DFT results

hydroxylated (101) face of α-cristobalite SiO<sub>2</sub> with 4.9 OH nm⁻² present as single silanols, band of the Hf-Cl stretch of Cl bonded to Hf (the higher in wavenumber of 2 such; one mode per cell) at the reacting site after the step O-HfCl3* + N2H4 → O-HfCl2(NHNH2)* + HCl (earlier: HfCl4 binds at O-H and loses Cl as HCl), cell covering 1.6 square nanometres
functional: DFT-PBEsol
remark: not checked against measurements; another conformer than in r2SCAN+rVV10; the product may have lower forms; less sure, as it couples to atoms that were held; rough, from few k-points
I<sub>IR</sub> per cell (in-plane, x + y): 220 km/mol